chromium tantalate (CrTaO4) (Cmmm, No. 65), (100)-oriented surface, film thickness 12.9 Å by PBEsol → surface energy per unit area 1.6 J/m^2
GaAlAs2 (010) (Cm, No. 8), film thickness 6.0 Å by PBEsol → surface energy per unit area 0.8 J/m^2
HfZrCN (11-20) (R3m, No. 160), film thickness 6.5 Å by PBEsol (remark: doubtful: it includes the strain energy of another functional's geometry) → surface energy per unit area 3.4 J/m^2
Sc3InN4 (010) (C2/m, No. 12), film thickness 8.0 Å by PBE (remark: doubtful: it includes the strain energy of another functional's geometry) → surface energy per unit area 2.4 J/m^2
SrAl4 (100) (I4/mmm, No. 139), film thickness 8.8 Å by PBEsol → surface energy per unit area 0.9 J/m^2
Sb4Se3Te3 (110) (P-1, No. 2), film thickness 10.5 Å by PBEsol (remark: doubtful: the cells may differ in a second way, such as a distortion that only some of them made, so their differences needn't come from the stated change) → surface energy per unit area 0.4 J/m^2
CdHgS2 (100) (Pmn2_1, No. 31), film thickness 4.2 Å by RPBE (remark: doubtful: it includes the strain energy of another functional's geometry) → surface energy per unit area 0.1 J/m^2
MgZn2-type HfAl2 (10-10), film thickness 9.0 Å by PBEsol → surface energy per unit area 1.9 J/m^2
BiSb3SeTe5 (010) (Cm, No. 8), film thickness 8.5 Å by r2SCAN+D3(BJ) (remark: doubtful: it includes the strain energy of another functional's geometry) → surface energy per unit area 0.4 J/m^2
Si3C2Ge (11-20) (P3m1, No. 156), film thickness 6.5 Å by PBEsol → surface energy per unit area 1.0 J/m^2
Ti2NbCN2 (001) (Immm, No. 71), film thickness 9.1 Å by SevenNet-l3i5 (machine-learned potential) → surface energy per unit area 2.1 J/m^2
Ga3AlN4 (11-20) (P3m1, No. 156), film thickness 4.7 Å by rev-vdW-DF2 (remark: doubtful: it includes the strain energy of another functional's geometry) → surface energy per unit area 2.2 J/m^2
zinc-blende ZnSe (110) (F-43m, No. 216), film thickness 12.0 Å by PBEsol → surface energy per unit area 0.4 J/m^2 [experiment: surface energy 0.6 J/m² ((110) face, fracture energy, fracture experiments)]
wurtzite AlN (P63mc), (10-10) surface, 10.8 Å film by PBEsol+D3(BJ) (remark: doubtful: it includes the strain energy of another functional's geometry) → surface energy per unit area 2.8 J/m^2
RbLuOS (11-20) (R3m, No. 160), film thickness 7.4 Å by MACE-MPA-0 (machine-learned potential) → surface energy per unit area 0.3 J/m^2
CsCNO (100) (Pnma, No. 62), film thickness 11.7 Å by PBEsol → surface energy per unit area 0.1 J/m^2
ScInN2 (11-20) (R-3m, No. 166), film thickness 8.1 Å by PBEsol → surface energy per unit area 2.2 J/m^2
TiSnSe (11-20) (P3m1, No. 156), film thickness 8.4 Å by LDA (remark: doubtful: it includes the strain energy of another functional's geometry) → surface energy per unit area 1.1 J/m^2
pyrite-type palladium diselenide (100), film thickness 9.3 Å by PBE (remark: doubtful: it includes the strain energy of another functional's geometry) → surface energy per unit area 0.0 J/m^2
FeB-type titanium monosilicide (001) (Pnma, No. 62), film thickness 5.0 Å by LDA → surface energy per unit area 2.8 J/m^2
ytterbium dihydride (YbH2) (Pnma, No. 62), (001)-oriented surface, film thickness 9.8 Å by PET-OMat-S (machine-learned potential) → surface energy per unit area 0.5 J/m^2
HfZr (11-20) (P-6m2, No. 187), film thickness 6.4 Å by PBE → surface energy per unit area 1.8 J/m^2
δ′-dititanium nitride (100), film thickness 10.3 Å by PET-MAD-S 1.6 (machine-learned potential) → surface energy per unit area 2.1 J/m^2
Cu2InAlO4 (C2/m), (010) surface, 4.5 Å film by SevenNet-l3i5+D3(BJ) (machine-learned potential) → surface energy per unit area 1.2 J/m^2
BaAg2SnS4 (I222), (010) surface, 3.6 Å film by r2SCAN → surface energy per unit area 0.3 J/m^2
V2Cl (001) (C222, No. 21), film thickness 11.5 Å by r2SCAN+rVV10 (remark: doubtful: it includes the strain energy of another functional's geometry) → surface energy per unit area 4.5 J/m^2
TaNbCN (P3m1), (11-20) surface, 6.0 Å film by MACE-MPA-0 (machine-learned potential) → surface energy per unit area 2.4 J/m^2
face-centered cubic copper (110), film thickness 9.0 Å by PBEsol (remark: doubtful: it includes the strain energy of another functional's geometry) → surface energy per unit area 1.8 J/m^2 [experiment: Cu (Fm-3m): mean surface energy 1.67 J/m²]
nickel monosilicide (NiSi) (Pmmn, No. 59), (010)-oriented surface, film thickness 11.4 Å by PBE (remark: doubtful: it includes the strain energy of another functional's geometry) → surface energy per unit area 1.6 J/m^2
NiSi2 (Fm-3m), (311) surface, 8.1 Å film by PBEsol → surface energy per unit area 1.6 J/m^2
ThPd (001) (Pnma, No. 62), film thickness 11.6 Å by PET-OMat-S (machine-learned potential) → surface energy per unit area 1.3 J/m^2
stishovite (SiO2) (P42/mnm), (001) surface, 4.0 Å film by rigid-ion Morse (force field) → surface energy per unit area 2.8 J/m^2 [experiment: SiO2 (phase not stated): mean surface energy 0.287 J/m²]